Simulation summary

Formula & Functional & Separation work [J/m2] & Shortest film–substrate distance [Å] & Interfacial dipole [eV] \\
\hline
monoclinic SrBi$_2$O$_4$(100)/tetragonal PbBrF(001) interface & r2SCAN+rVV10 & 0.259 & 3.63 & -0.0999 \\